DFT results

## Si2Cl6* → SiCl2SiCl3* + Cl* on Si-terminated CoSi2(111) with 16.1 Si/nm² preadsorbed, slab area 1.12 × 10⁻¹⁴ cm² per cell
rev-vdW-DF2 results
length of the breaking Si-Cl bond in the transition state: 2.17 Å
magnitude of the imaginary vibrational wavenumber at the saddle point, slab kept rigid: 68 cm⁻¹
net QTAIM charge on the adsorbate in the transition state: -0.37 e
ZPE(TS) − ZPE(reactant state): -0.03 eV